When BiGaNi2 [Pmn21, #31] (+1.5% [001] uniaxial strain, lateral dimensions fixed) is calculated with PW91, the D(E) averaged from about 0.2 eV below to about 0.2 eV above E_F is 0.624 states/eV per atom.
When Cr2VHf4N7 [C2/m, #12] is calculated with r²SCAN (remark: doubtful: it includes the strain energy of another functional's geometry), the E_f is -1.5 eV/atom.
When SnHfS4 [P-3m1, #164] (2 GPa) is calculated with PBE+D3(BJ), the cell length a is 3.602 Å, the lattice parameter c is 11.18 Å, the D_calc is 5.626 g/cc, the mean nearest-neighbour distance is 2.545 Å, the d_min(Hf–first shell) is 2.532 Å and the maximum first-shell Hf–neighbour separation r_max is 2.532 Å.
We ran GGA-PBEsol on TiPtSi2 [P21/m] (+1.5% biaxial strain in the (001) plane) and found that its D(E) averaged from about 0.2 eV below to about 0.2 eV above E_F is 0.337 states/eV per atom, its energy relative to the unstrained structure is 4.779 meV per atom and its average in-plane stress (tensile positive) is 3.346 GPa.
We ran r²SCAN on Sn2ZnMgO6 [R3, #146] (6 GPa) and found that its calculated minimum direct band gap is 2.956 eV.
When SnGeSi2O8 [P2/m, #10] (biaxially strained by +2.4% in the (001) plane) is calculated with MACE-MPA-0+D3(BJ) (machine-learned potential), the V/N is 10 Å³ per atom.
We ran GGA-PBE on CoCu [P-6m2] and found that its D(E) averaged from about 0.2 eV below to about 0.2 eV above E_F is 0.976 states/eV per atom, its mean Fermi velocity ⟨v_F⟩ is 3.292 10⁵ m/s, its spin polarisation in the vicinity of the Fermi level is -66.21 % and its largest atomic spin magnetic moment is 1.692 μB.
We ran PBE+D3(BJ) on Sb3TeSe2 [P-3m1, #164] and found that its E_f is -0.2 eV/atom.
We ran PET-OMat-S (machine-learned potential) on ordered Nb0.5Ta1.5Pt [Pmc21, #26] and found that its Hill-averaged shear modulus G_H is 40.96 GPa and its aggregate Young's modulus Y (VRH) is 115.3 GPa.
When MoP [I41md, #109] (in the TaP lattice) is calculated with GGA-PBE, the D(E) averaged from about 0.2 eV below to about 0.2 eV above E_F is 0.697 states/eV per atom and the mean Fermi velocity ⟨v_F⟩ is 3.564 10⁵ m/s.
When GaBPSb [P3m1] is calculated with LDA (remark: doubtful), the static dielectric constant is 12.
We ran GGA-PBEsol on a sheet of Sb2Se3 and found that its E_vac − E_VBM is 5.3 eV.
We ran r2SCAN+rVV10 on HfSSe [P-3m1, #164] (remark: without LO-TO splitting) and found that its maximum zone-center phonon frequency (no LO-TO splitting) is 322 cm^-1.
When Cd4SSe2Te [P3m1, #156] (biaxially strained by -1% in the (0001) plane) is calculated with PET-OMAD-S (machine-learned potential), the energy relative to the unstrained structure is 1.362 meV per atom and the average in-plane stress (tensile positive) is -0.769 GPa.
We ran GGA-PBEsol on In2AlAs3 [P3m1] (on the lattice of In2AlSb3) and found that its bulk modulus B is 18 GPa.
We ran PW91 on B2 CoHf (remark: not the ground state; doubtful) and found that its largest atomic spin magnetic moment is 0.536 μB.